Calculated properties

1. LiMgCdIn (space group I4/mmm): r2SCAN density 5.21 g/cm³, cohesive energy 1.89 eV/atom, states at Fermi level 0.31 per eV per atom
2. Bi₂YO₃ (space group P3̄m1): r2SCAN+rVV10 density 7.95 g/cm³, cohesive energy 5.08 eV/atom, states at Fermi level 0.063 per eV per atom
3. CaCu5-type Cu₅La: r2SCAN density 8.13 g/cm³, energy above competing phases -13 meV/atom, cohesive energy 4.04 eV/atom, states at Fermi level 0.61 per eV per atom
4. BiYS₂I₂ (space group Pmm2): r2SCAN+D4 density 4.79 g/cm³, energy above competing phases 36 meV/atom